Simulation summary

- BiAsO4 [Pbcn]: PBEsol+U (remark: doubtful) hole mass (harmonic mean over directions) 0.782 m_e
- MgNiP [P-6m2]: PBEsol elastic constant C13 53.66 GPa, elastic constant C33 107.5 GPa, elastic constant C44 30.44 GPa, Poisson's ratio (Hill average) 0.306, longitudinal speed of sound in a polycrystal 6.247 km/s, transverse speed of sound in a polycrystal 3.300 km/s
- Gd3ScO [Pm-3m], +2.4% biaxial strain parallel to (001): LDA (remark: not the ground state) net moment 4.27 μB/atom
- In2AlGaP2Sb2 [Pm]: rev-vdW-DF2 energy of mixing from InGaPSb and InAlPSb in the Pm structure 1.054 meV/atom
- Mg2Hg2SeTe3 [P3m1]: r²SCAN (remark: without LO-TO splitting) top optical phonon 270 cm-1
- BiPTe2S [P2/m]: MS1 (remark: doubtful: the gap is so narrow that the bands may be inverted) hole mass (harmonic mean over directions) 0.259 m_e
- Ba2SiS4 [P21/m]: HSE06 lowest optical phonon at the zone centre (negative if imaginary) 51.23 cm⁻¹
- Mo2RuCu [Cmmm], in the unit cell of Ta2RuCu: r2SCAN+D3(BJ) density of states within about 0.2 eV of the Fermi level 0.836 states/eV per atom, mean Fermi velocity 3.769 10⁵ m/s
- SrPdAg4 [P-6m2]: HSE06 volume 21.4 Å³/atom
- CdSnS2 [P4/mmm]: LDA density of states within about 0.2 eV of the Fermi level 0.192 states/eV per atom, mean Fermi velocity 6.708 10⁵ m/s
- Au3CuAg2 [C2/m]: EAM (force field) volume 16.1 Å³/atom
- TiTaNb2W4 [C2/m]: r2SCAN+SOC energy of formation -0.02 eV/atom
- Bi2Si2O7 [C2/m], 3 GPa: PBEsol volume 13.5 Å³/atom
- VZrTa2Ge2 [I4mm]: PBEsol density of states within about 0.2 eV of the Fermi level 0.549 states/eV per atom, shear modulus (Hill average) 48.30 GPa, Young's modulus (Hill average) 131.9 GPa, elastic constant C11 200.3 GPa, elastic constant C12 183.8 GPa, elastic constant C13 96.67 GPa
- KTlIn2Cl4 [P2/m]: TASK (remark: doubtful) hole mass (harmonic mean over directions) 0.511 m_e
- CIN [R3m], 3 GPa: PET-MAD-S 1.6+D3(BJ) (machine-learned potential) lowest optical phonon at the zone centre (negative if imaginary) 153.7 cm⁻¹